Simulation summary

formula; space group; system; functional; remark; result; observed
MoGeSi; P4/mmm; -; DFT (PBEsol); -; B0 199 GPa; -
In2SnMoO8; Cmmm; -; WC; -; heat of formation -1.7 eV per atom; -
Cd4SSeTe2; P-4m2; neutral Se vacancy defect, 32-atom cell, from the pure elements; HSE06 hybrid DFT; doubtful: it includes the strain energy of another functional's geometry; E_form 2.9 eV; -
FeCoNiAl; F-43m; Co-site Mn, 1 in 8; PET-OMat-S (machine-learned potential); -; energy of substitution 0.4 eV; -
Au3Sn2Bi; P21/m; (010) surface, 8.4 Å film; HSE06 hybrid DFT; -; calculated electronic band gap 0.0 eV; -
zinc-blende ZnO; -; Zn-site Ni, 1 in 27; DFT (PBEsol); -; "total spin moment ms of the cell 2.074 μB; largest atomic spin magnetic moment 1.528 μB"; -
LaPtAuAl2; -; thin film exposing the (100) face, about 9 Å thick (on the ordered crystal's own axes), with Cd for the outermost Al; r2SCAN meta-GGA; -; density of states within about 0.2 eV of the Fermi energy 0.616 states/eV per atom; -
Sc4Pt2Ag; R-3m; (10-11) face, 3.9 Å film; r2SCAN meta-GGA; -; work function φ 2.6 eV; -
Fe6Co; R-3m; neutral Fe vacancy defect (next to 3 Co and 5 Fe), 28-atom cell; DFT (PBEsol); -; "density of states within about 0.4 eV of the Fermi energy 0.954 states/eV per atom; DOS spin polarization near EF 13.48 %; total spin moment ms of the cell 59.42 μB; largest atomic spin magnetic moment 2.468 μB"; -
RuCuAl4; I4/mmm; -; optB88-vdW; -; density of states within about 0.4 eV of the Fermi energy 0.487 states/eV per atom; -
In2Te5(II); -; -; r2SCAN+D3(BJ); doubtful: the cells may differ in a second way, such as a distortion that only some of them made, so their differences needn't come from the stated change; orientationally averaged effective hole mass (harmonic average) 0.696 m₀; -
V2MoCo; Fm-3m; Ti substituting for V, 1 in 16; DFT (PBEsol); -; "density of states within about 0.4 eV of the Fermi energy 1.066 states/eV per atom; DOS spin polarization near EF 20.46 %; largest atomic spin magnetic moment 0.765 μB"; -
Nb3WMo8; Immm; (0 0 1) face, 14.2 Å film; r2SCAN meta-GGA; -; "average nearest-neighbor distance 2.655 Å; film thickness t from the outermost nuclear positions 12.77 Å; closest atom–atom distance 2.430 Å"; -
KLiCu2Cl4; I222; (0 0 1) face, 16.0 Å film; rev-vdW-DF2; doubtful: it includes the strain energy of another functional's geometry; surface energy 0.2 J m-2; -
DyS; Fm-3m; -; BEEF-vdW; not the ground state; "density of states within about 0.2 eV of the Fermi energy 2.905 states/eV per atom; ⟨vF⟩ 0.715 10⁵ m/s; DOS spin polarization near EF -91.61 %; largest atomic spin magnetic moment 4.331 μB"; -
Sb6S2Se4Te3; P1; neutral Sb-on-Se antisite defect (site 1 of 4), 30-atom cell; HSE06+D3(BJ); -; "calculated maximum bandgap in the neighbourhood of the Fermi energy 0.268 eV; calculated highest occupied to lowest unoccupied eigenvalue gap 0.000 eV"; -
Ca2Zn2SiGe; P-6m2; (11-20) face, 6.3 Å film; PET-OMAD-S (machine-learned potential); -; surface energy 1.2 J m-2; -
NbS; P3m1; Nb-site In, 1 in 18; AM05; doubtful: it includes the strain energy of another functional's geometry; energy of substitution 3.2 eV; -
alpha′-CoFe; -; Co-site Ge, 1 in 16; BEEF-vdW; -; "density of states within about 0.4 eV of the Fermi energy 0.895 states/eV per atom; DOS spin polarization near EF -65.26 %; total spin moment ms of the cell 68.18 μB; largest atomic spin magnetic moment 2.704 μB"; -
TiSi2; P2_1/m; -; HSE06 hybrid DFT; -; calculated electronic band gap 0.0 eV; TiSi2 (ε): band gap 0 eV (metallic, no gap)
PdSnS4; C2/m; S-site P (next to 1 Pd and 2 Sn), 1 in 36; HSE06+D3(BJ); -; "calculated maximum bandgap in the neighbourhood of the Fermi energy 0.435 eV; largest atomic spin magnetic moment 0.210 μB"; -
HfTi3Se8; P1; -; HSE06 hybrid DFT; -; "density 6.379 g/cm³; average nearest-neighbor distance 2.522 Å; a-axis lattice constant 6.196 Å; unit-cell parameter b 6.225 Å; c 6.438 Å; avg. distance from Hf to its 7 NNs 2.708 Å"; -
Ru2NiGeSi2; P4/mmm; -; DFT (PBEsol); without LO-TO splitting; maximum zone-center phonon frequency (no LO-TO splitting) 416 cm-1; -
Ta9As2Te16; P1; close pair; rMS-RPBEl; -; density of states within about 0.4 eV of the Fermi energy 0.408 states/eV per atom; -